Calculated properties

According to PBEsol, monoclinic HfSe2 (P2_1/c, no. 14) has a length of lattice vector a of 6.242 angstrom, a unit-cell parameter b of 6.647 angstrom, a unit-cell parameter c of 6.525 angstrom, a crystal density of 8.335 g/cc, an average nearest-neighbor distance of 2.645 angstrom and an angle β between the conventional lattice vectors a and c of 97.98 deg. In the lab, HfSe2 (P-3m1) shows a density of 7.46 g/cm³.

According to PBE, H_i^0 in trigonal Nb2W (P-3m1, no. 164) (biaxially strained by +1% in the (0001) plane ({111} in cubic notation), cell of 27 atoms, tungsten-rich conditions) has a formation energy of -0.2 eV.

According to r²SCAN, rhombohedral RuCo(11-20) (R-3m, no. 166) (t_film = 7.7 Å) has a N(E) within ~0.2 eV of EF of 1.156 states/eV per atom, a near-EF spin polarization of -13.32 % and a largest atomic spin magnetic moment of 1.909 μB.

At the HSEsol level, Ba3NAs (Pm-3m) shows a calculated VBM–CBM gap of 0.7 eV.

At the PBE level, rhombohedral Cd5S3Se2(11-20) (R3m, no. 160) (t_film = 8.5 Å) shows an average nearest-neighbor distance of 2.548 angstrom, a film thickness measured between the outermost atomic centers of 7.111 angstrom and a minimum distance between any two atoms of 2.493 angstrom.

According to PBE, trigonal Pb2SnCs3Br9 (P-3m1, no. 164) has a volume of 42 A^3/atom.

At the rev-vdW-DF2 level, a free-standing 2D crystal of rhombohedral CrPI (R3m, no. 160) (2-layer slab) shows an average nearest-neighbor distance of 2.503 angstrom, a thickness excluding van der Waals radii of 9.211 angstrom and a mean interlayer spacing ⟨d⟩ of 6.137 angstrom.

According to PBEsol, Pt_Fe in tetragonal FeLiP (P4/nmm, no. 129) (1 of 8 replaced) has a N(E) within ~0.4 eV of EF of 0.403 states/eV per atom.

At the PBE level, tetragonal NbTa3Ga4O16 (I-42m, no. 121) (remark: doubtful: it includes the strain energy of another functional's geometry) shows a ΔHf of -2.4 eV/atom.

According to r2SCAN+D3(BJ), monoclinic Sb6Se2Te7 (C2/m, no. 12) has a ΔHf of -0.2 eV/atom.

According to PBE, monoclinic IrRh3O8 (C2/m, no. 12) has a length of lattice vector a of 9.069 angstrom, a unit-cell parameter b of 6.257 angstrom and a unit-cell parameter c of 4.536 angstrom.

At the PBEsol level, orthorhombic AlYGe(010) (Cmcm, no. 63) (t_film = 5.2 Å) shows a γ_surf of 1.4 J m⁻².

According to PBE+D3(BJ), V_Nb^0 in hexagonal NbTaS2Te2 (P-6m2, no. 187) (24-atom supercell) (remark: doubtful) has a N(E) within ~0.4 eV of EF of 0.598 states/eV per atom.

According to rSCAN, cubic Al3Rh(111) (Pm-3m, no. 221) (t_film = 17.7 Å) has an electron work function of 4.4 eV.

According to PBE, Al_Ni in trigonal NiCo2Si6 (P-3m1, no. 164) (1 of 4 replaced) (remark: doubtful) has a N(E) within ~0.4 eV of EF of 0.242 states/eV per atom.

At the PET-MAD-S 1.6 (machine-learned potential) level, monoclinic NbLaBa2O6(010) (C2/m, no. 12) (t_film = 6.1 Å) shows a γ_surf of 1.0 J m⁻².